{"formula": "orthorhombic Pt3Rb2Te4", "sg": "No. 69", "xc": "r2SCAN meta-GGA", "formation energy from the elements [eV per atom]": -0.71}